Calculated properties

PBEsol ΔSCF on r²SCAN+rVV10 geometries gives a surface Hf atom (bonded to 6 O, and to Br of the adsorbate; 1.9 Å below the adsorbate-free surface's top heavy atom) beside intact adsorbed Br2 on hydroxylated m-HfO2(-111) with terminal and bridging OH coverages of 2.3 and 2.3 nm⁻² (adsorbed at an areal density of 0.76/nm²) (remark: its lab check passed, but had no case like this; its calibration, in a metal, may not carry over; less sure for a transition metal in a compound) a core-level Hf 4f7/2 binding energy (from the vacuum level of the adsorbate-free surface, calibrated to one measured line) of 21.11 eV.
harmonic transition-state theory on rev-vdW-DF2 predicts that the elementary step BH3* + F* ⟶ BH2* + HF* on F-precovered Mo(321) at 10.8 F per nm² (periodic surface cell of 1.11 square nanometres) (remark: this method missed its lab check on clean surfaces' barriers; the layer rearranges into a higher form than its reference, and a lower one may exist) has a log10 of the forward rate constant in s⁻¹ (200 °C, per site at unit coverages) of 1.8, a log10 of the forward rate constant in s⁻¹ (300 °C, per site at unit coverages) of 3.9 and a log10 of the forward rate constant in s⁻¹ (400 °C, per site at unit coverages) of 5.4.
HSE06 on r²SCAN geometries predicts that In-site-doped In2O3 (Ia-3) with [Bi]/([Bi] + [In]) = 3.12% (9.5×10²⁰ cm⁻³) (periodically repeated neutral dopants, site with 6 O neighbors and point symmetry -3, r2SCAN lattice constants of the pristine host, no SOC) (remark: not checked against measurements; another form is close in energy, and other methods may prefer it) has a theoretical gap between the doped cell's filled and empty bands (at the sampled k-points) of 1.775 eV.
r²SCAN predicts that magnesium interstitial at the 90° Shockley partial in cubic Si in Fd-3m, no. 227 (Burgers vector 1/6⟨112⟩, line along ⟨110⟩, glide plane (111), core structure: glide set, with the single-period reconstruction, one defect per 15.4 Å of line) (remark: this method missed its lab check; the clean core has a lower form, which was corrected for) has a binding energy to the dislocation (positive if they attract, Fermi level 0.08 eV above the valence band) of 0.73 eV and a binding energy to the dislocation (positive if they attract, Fermi level 0.59 eV above the valence band) of 1.10 eV.
DD-PBE0 on HSE06 geometries gives the complex formed by a B-for-C substitution and a Ge-for-Si substitution in 4H-SiC (4H polytype, charge +1, spin 1, on the hexagonal site of Si and the quasi-cubic site of C, about C1 symmetry, nucleus: C with 4 Si at 1.88 to 1.90 Å, 3.04 Å from the atom with the most spin) (remark: the ground state is unsure) an isotropic ¹³C hyperfine coupling a of 4.94 MHz, an axial ¹³C hyperfine coupling b (A∥ = a + 2b) of 3.69 MHz and a net spin on the atom (in its Voronoi cell) of 0.080 electrons.
BEEF-vdW on rescaled rev-vdW-DF2 geometries gives Zr_Co in the outermost plane of the ferromagnetic Co(0001) surface (remark: the same calculation in rev-vdW-DF2 missed its lab check on pure metals) a substitution energy (Zr taken from solid Zr, Co returned to ferromagnetic solid Co) of -0.59 eV and a segregation energy (from the like site 4.0 Å deep, negative if this site is favored) of -0.93 eV.
ωB97X-D3(BJ) gives the gas-phase oxidative addition Rh(hfac)(CO)2 + Si2H6 → Rh(SiH3)2(hfac)(CO)2 (hfac: hexafluoroacetylacetonate) a Si-Si distance (broken bond, in the product) of 3.12 Å, a Si-Si Mayer bond order (broken bond, in the product) of 0.07, a Rh-Si distance (new bond in the product) of 2.34 Å, a Rh-Si Mayer bond order (new bond in the product) of 0.91 and a Hirshfeld charge on the Rh in the product of 0.25 e.
LC-ωPBE predicts that Si dangling bond back-bonded to two Si and one O near the Al2O3/Si(001) interface (0.6 Å into the Si from interface 2, the lower (001) face of Si against Al2O3, total charge 0, reaction: Si• + HCl → Si-Cl + H) (remark: one path at one site in one model; the released atom ends up bonded, not free; an end point may not be fully relaxed; not checked against measurements) has a reaction energy (final less initial state) of -1.38 eV.
DD-PBE0 on HSE06 geometries predicts that the complex formed by a Ge-for-Si substitution and a S-for-O substitution in quartz (SiO2) in P3_221, no. 154 (charge -1, spin 1/2, about C1 symmetry, nucleus: S with 1 Si at 2.03 Å and 1 Ge at 2.39 Å, part of the defect, 2.39 Å from the atom with the most spin) (remark: a lower, rearranged state exists; the isotropic part lacks core polarization) has an isotropic ³³S hyperfine coupling a of 55.2 MHz and an axial ³³S hyperfine coupling b (A∥ = a + 2b) of 33.2 MHz.
harmonic transition-state theory on rev-vdW-DF2 predicts that the reaction IrCl3* → IrCl2* + Cl* on Si-terminated IrSi(011) (axes b < a < c) precovered with 12.7 H per nm² (periodic surface cell of 1.57 square nanometres) (remark: this method missed its lab check on clean surfaces' barriers; it may split as it lands; the barrier may be too high, as the path starts above the reactants' lowest state; no saddle, and the path may rise further; may be too fast, as any rise to the separated fragments isn't counted) has a log10 of the forward rate constant in s⁻¹ (200 °C) of 3.0, a log10 of the forward rate constant in s⁻¹ (300 °C) of 4.8 and a log10 of the forward rate constant in s⁻¹ (400 °C) of 6.1.
r²SCAN predicts that the complex formed by a S-for-N substitution and a N vacancy defect in hexagonal GaN (charge +1, C1 symmetry, local vibrational mode: the highest of 3, in a phonon gap) (remark: its lab check passed, but had no case like this) has a harmonic wavenumber of 399 cm-1 and a harmonic wavenumber (³⁴S in place of ³²S at the defect's S) of 390 cm-1.
r²SCAN gives one argon atom introduced into the amorphous Ta36Si14N50 structure (in one cell, at the most stable site, with nearby atoms N 2.59, N 2.64, N 2.68, N 2.70, Ta 2.85, Si 2.87, N 2.88, N 2.90, Ta 2.93, N 2.95, Si 2.97, Ta 3.12, Ta 3.16, Ta 3.41 Å away) (remark: a learned potential made the glass) a vibrational frequency of Ar in the fixed host (lowest of three modes) of 223 cm⁻¹, a vibrational frequency of Ar in the fixed host (middle of three modes) of 255 cm⁻¹ and a vibrational frequency of Ar in the fixed host (highest of three modes) of 279 cm⁻¹.
Measurements on Pt (Fm-3m) find a mean surface energy of 2.28 J/m² (at the melting point). RPBE on rescaled PBEsol geometries gives the (354) surface of Pt in Fm-3m (unreconstructed, vicinal to (111)) (remark: not checked against measurements) a surface energy of 1.39 J/m2.
CCSD(T)//ωB97X-D3(BJ) gives the gas-phase dissociative ionization e⁻ + P(SiMe3)Cl2 → PCl2⁺ + SiMe3 + 2 e⁻ (remark: not checked against measurements) a thermochemical threshold energy at 0 K of 11.52 eV.
r²SCAN+rVV10 gives rock-salt MgO with 2 Al on Mg sites and 2 N on O sites in a 16-formula-unit supercell (lowest arrangement found, stress-free, space group Fmmm, pseudocubic axes a ≤ b ≤ c) (remark: this method missed its lab check) a soft-mode frequency along a of 220 cm-1, a soft-mode frequency along b of 220 cm-1, a soft-mode frequency along c of 234 cm-1, a soft-mode share of the ionic permittivity along a of 0.20, a soft-mode share of the ionic permittivity along b of 0.20 and a soft-mode share of the ionic permittivity along c of 0.12.
rev-vdW-DF2 + harmonic transition-state theory predicts that outward nitrogen transport at the (110)-oriented tungsten surface (N overlayer of areal density 10.5 nm⁻² (6 atoms per cell), most weakly held atom rising from its optimal site 2.15 to 4.3 Å beneath the surface to its optimal site no more than 2.15 Å beneath it, remainder left adsorbed) (remark: not checked against measurements) has a log10 of the rate constant in s⁻¹ (200 °C) of -0.2, a log10 of the rate constant in s⁻¹ (300 °C) of 2.1 and a log10 of the rate constant in s⁻¹ (400 °C) of 3.7.
binary-encounter-Bethe (BEB) theory on Hartree-Fock orbitals with an ωB97M-V threshold gives gaseous InCp (name: (cyclopentadienyl)indium) (remark: this method missed its lab check) a peak total electron-impact ionization cross section of 15.5 Å².
ωB97X-D3(BJ) predicts that gaseous Sn(Me-amd)2⁻ (doublet, rearranged, anion of: bis(N,N'-dimethylacetamidinato)tin) (remark: the ion is at best metastable) has a zero-point energy of 7.151 eV.
LAK on r²SCAN geometries gives a Zn atom (bonded to 4 O at 1.93 to 2.07 Å) in a-Ga-Zn-O (cation ratio Ga:Zn = 1:5) (melt-quench model no. 6, without defects) (remark: such values missed their lab check; a learned potential made the glass) a quadrupole coupling C_Q of ⁶⁷Zn of 15.3 MHz.
transition-state theory with Eckart tunneling on r²SCAN-D4//ωB97X-D3(BJ) predicts that the gas-phase protolysis GeCl4 + CH3SH → GeCl3SCH3 + HCl (remark: the same calculation in ωB97M-V missed its lab check on rates) has a log10 of the rate constant in cm³ molecule⁻¹ s⁻¹ (100 °C, high-pressure limit) of -24.8, a log10 of the rate constant in cm³ molecule⁻¹ s⁻¹ (200 °C, high-pressure limit) of -22.5, a log10 of the rate constant in cm³ molecule⁻¹ s⁻¹ (300 °C, high-pressure limit) of -21.0 and a log10 of the rate constant in cm³ molecule⁻¹ s⁻¹ (400 °C, high-pressure limit) of -19.9.
r²SCAN predicts that a Ga atom (neighbours O at 1.88, 1.92, 1.99 and 2.00 Å; nearest metal Ga at 2.91 Å; 1.65 Å from the defect) with the most spin in its sphere at an O vacancy (charge +1; the missing O was bonded to 2 Ga and 1 Zn; nearest metals Ga at 1.6 Å, Zn at 1.8 Å, Ga at 3.1 Å, Zn at 3.3 Å and Ga at 3.5 Å) in a-Ga-Zn-O (cation ratio Ga:Zn = 2:1) (remark: not checked against measurements; a learned potential made the glass; this method's Ga and In couplings were 30 to 70% too small in two measured radicals; the isotropic part lacks core polarization; this form is never the stable one in HSE06) has an isotropic ⁶⁹Ga hyperfine coupling of 2251 MHz, a principal ⁶⁹Ga hyperfine value (smallest in size) of 2198 MHz, a principal ⁶⁹Ga hyperfine value (middle in size) of 2200 MHz and a principal ⁶⁹Ga hyperfine value (largest in size) of 2353 MHz.
optB88-vdW//rev-vdW-DF2 gives Si3H8 adsorbed on the Ni/Si-terminated (111) surface of NiSi precovered with 1.9 dmap per nm² (1.54 nm² cell, dmap: 1-dimethylamino-2-propoxide) (remark: the same calculation in rev-vdW-DF2 missed its lab check on clean surfaces; an adsorbed state may be short-lived; it may split as it lands; the layer has a lower arrangement that the search missed) an adsorption energy (negative if bound) of -0.97 eV.
r²SCAN+rVV10 gives a Nb-for-Ga substitution in tetragonal ordered Ga0.5Al0.5Sb in P-4m2, no. 115 (chemically ordered alloy) (remark: the spin is unsure) a unpaired electrons (charge +1) of 1, a unpaired electrons (charge 0) of 2, a local moment on the Nb atom (charge +1, in its PAW sphere) of 0.81 μB and a local moment on the Nb atom (charge 0, in its PAW sphere) of 1.40 μB.
PW6B95-D3(BJ)//ωB97X-D3(BJ) gives the gas-phase protolysis CoCl2 + H2O2 → Co(OOH)Cl + HCl (remark: the same calculation in ωB97M-V missed its lab check on transition metals' reaction enthalpies) a reaction enthalpy at 298 K of 49.1 kJ/mol.
r²SCAN gives Li on Ti's site in amorphous Ru50Ti50 (mean over sites) (remark: a learned potential made the glass) a Bader charge of Li of 0.82 e, a Bader volume of Li of 2.9 Å³, a magnetic moment of Li of 0 μB and a distance from Li to its nearest atom of 2.45 Å.
PBE0-D3(BJ)//ωB97X-D3(BJ) predicts that the gas-phase protolysis RhF6 + CH3SH → Rh(CH3S)F5 + HF (remark: the same calculation in ωB97M-V missed its lab check on transition metals' reaction enthalpies; spin-contaminated; a ground state's spin is unsure; a species has a lower, rearranged form) has a reaction enthalpy at 298 K of -215.6 kJ/mol.
binary-encounter-Bethe (BEB) theory on Hartree-Fock orbitals with an ωB97M-V threshold predicts that gaseous Zr(SiH3)(NMe2)3 (name: tris(dimethylamido)(silyl)zirconium) (remark: not checked against measurements) has a total electron-impact ionization cross section at 10 eV of 0.800 Å², a total electron-impact ionization cross section at 12 eV of 2.22 Å², a total electron-impact ionization cross section at 15 eV of 5.40 Å², a total electron-impact ionization cross section at 20 eV of 12.1 Å², a total electron-impact ionization cross section at 30 eV of 22.1 Å² and a total electron-impact ionization cross section at 50 eV of 30.1 Å².
HSE predicts that substitutional Al_Hf in an a-HfO2/a-SiO2 stack between TiN(001) electrodes with an O excess of 1.7 nm⁻² (5.8 Å from the electrode's outer plane at interface 1 (with the amorphous HfO2), in the amorphous HfO2, at a site bonded to 7 O, 8.6×10¹³ per cm²) (remark: one site in one model; includes a wider rearrangement of the stack; a hybrid's energy for a metal is a doubtful reference; not checked against measurements) has a formation energy at the electrode's Fermi level (against fcc Al and hcp Hf) of 1.27 eV.
r²SCAN+rVV10 + harmonic transition-state theory on rescaled r²SCAN geometries and vibrations gives interstitial P diffusion in cubic Ni3Al in Pm-3m, no. 221 (P displaces a lattice Ni atom and takes its site en route, P2 pressure of 1 bar, dilute-solution approximation, compound formation neglected) (remark: not checked against measurements; run without spin, though r2SCAN would give the crystal moments; beyond the dilute limit, so only a formal value) a log10 of the permeability in atoms/(m s) (100 °C) of 2.4 and a log10 of the permeability in atoms/(m s) (400 °C) of 9.2.
HSE06 on r²SCAN geometries predicts that an O atom (bonded to 3 In and 1 Zn; 3.33 Å from the defect) at interstitial H (charge -1; as a hydroxyl; nearest metals In at 2.5 Å, In at 2.7 Å, In at 2.8 Å, In at 2.8 Å and In at 3.1 Å) in a-In-Zn-O (cation ratio In:Zn = 1:1) (remark: such values missed their lab check; a learned potential made the glass; it may ionize in a larger cell; metals trap two of the electrons, and in HSE06 such forms are almost never as stable as charge +1) has a quadrupole coupling C_Q of ¹⁷O of -2.98 MHz.
r²SCAN molecular dynamics predicts that the recoil ejection of Br from the surface of (110)-oriented aluminum with 2.2 × 10¹⁴ bromine atoms/cm² added to its bare surface (Br knocked outward at 0° to the surface normal, no atom higher, 1 Br-Al bond to the substrate, 0.90 nm² supercell at 0 K) (remark: this method missed its lab check on differences between elements' cohesive energies) has a threshold recoil energy (at which the Br leaves as BrAl) of 3.30 eV.
HSE06 on r²SCAN geometries predicts that a Zn atom (bonded to 4 O; 3.84 Å from the defect) at an O vacancy with one H 3.7 Å away (charge -1; as H on metal; the missing O was bonded to 1 In and 2 Zn; the metals nearest to the vacant site are Zn at 1.7 Å, In at 1.8 Å, Zn at 1.8 Å, Zn at 3.0 Å and In at 3.4 Å) in a-In-Zn-O (cation ratio In:Zn = 2:1) (remark: such values missed their lab check; a learned potential made the glass; it may ionize in a larger cell; metals trap two of the electrons, and in HSE06 such forms are almost never as stable as charge +1) has a quadrupole coupling C_Q of ⁶⁷Zn of -30.9 MHz.